La2Zn7In (space group P-4m2, tetragonal)
functional: DFT-r2SCAN
bulk modulus K: 74 GPa